At the PBEsol level, LaHgPb [P63mc, No. 186] (lattice parameters set to EuHgPb values) shows a density of states within about 0.2 eV of the Fermi level of 0.928 states/eV per atom.
At the rVV10 level, CrMo7 [P4/mmm] shows a density of states within about 0.2 eV of the Fermi level of 0.632 states/eV per atom.
At the MS-B86bl level, Zr4GeCdC2 [P-6m2, No. 187] shows a density of states within about 0.2 eV of the Fermi level of 0.489 states/eV per atom.
At the GW (G0W0 from PBEsol) level, B2 RuGa (biaxial ε_∥ = +0.75%, (001) plane) shows a density of states within about 0.2 eV of the Fermi level of 0.864 states/eV per atom and a mean Fermi velocity of 5.163 10⁵ m/s.
According to LDA, Zr3VAu2 [Cm, No. 8] has a density of states within about 0.2 eV of the Fermi level of 0.886 states/eV per atom.
At the SCAN+rVV10 level, Ti5TeS3 [Cm, No. 8] shows a density of states within about 0.2 eV of the Fermi level of 0.722 states/eV per atom.
At the AM05+U level, HoInSe2 [R-3m, No. 166] shows a density of states within about 0.2 eV of the Fermi level of 1.289 states/eV per atom, a mean Fermi velocity of 1.573 10⁵ m/s, a spin polarisation near the Fermi level of -71.44 % and a largest spin moment on one atom of 3.471 μB.
According to PBEsol, Mg2CdH6 [Fm-3m, No. 225] (lattice parameters set to Mg2FeH6 values) has a density of states within about 0.2 eV of the Fermi level of 0.158 states/eV per atom.
At the HSE06 level, Hg4SrAs2 [R-3m, No. 166] (ε_[11-20] = -2.4%, uniaxial) shows a density of states within about 0.2 eV of the Fermi level of 0.258 states/eV per atom.
At the HSE06 level, V3Cr2 [I4/mmm, No. 139] shows a density of states within about 0.2 eV of the Fermi level of 0.802 states/eV per atom.
At the PBEsol level, θ-dinickel silicide shows a density of states within about 0.2 eV of the Fermi level of 0.557 states/eV per atom.
According to PBEsol, ordered LuSe0.8S0.2 [I4/mmm, No. 139] ((001) in-plane biaxial strain of -3%, no out-of-plane cell relaxation) has a density of states within about 0.2 eV of the Fermi level of 0.329 states/eV per atom, an energy relative to the unstrained cell of 31.34 meV/atom and a mean in-plane stress, positive in tension of -8.605 GPa.
According to LAK, Cu2AuSn4 [R-3m, No. 166] (at p = 2.5 GPa) has a density of states within about 0.2 eV of the Fermi level of 0.333 states/eV per atom.
According to rev-vdW-DF2, Pb4SiC3 [P-6m2, No. 187] has a density of states within about 0.2 eV of the Fermi level of 0.568 states/eV per atom.
At the PBEsol level, HgAsP [C2, No. 5] (ε_[010] = -3.6%, uniaxial) shows a density of states within about 0.2 eV of the Fermi level of 0.210 states/eV per atom and a uniaxial stress, positive in tension of -1.264 GPa.
At the LAK level, Ti4GeC2P [P-6m2, No. 187] (ε_[11-20] = +1%, uniaxial) shows a density of states within about 0.2 eV of the Fermi level of 0.371 states/eV per atom.